formula; symmetry; functional; formation enthalpy [eV per atom]
rhombohedral Ru4Ti3Si; R-3m; r2SCAN meta-GGA; -0.89